Computed values

1. pristine monoclinic HfO₂(001), surface Hf atom (bonded to 6 O; 0.8 Å below the adsorbate-free surface's top heavy atom) beside intact adsorbed SiMe3(NHSiMe3), at a coverage of 0.95/nm²: r2SCAN+rVV10 (remark: the surface is metastable, as it has a lower form; at best metastable, as a reacted form is lower; a bond of the surface opens) distance from Hf to its nearest bonded O neighbour 2.03 Å, Hf-O bond length (max) 2.25 Å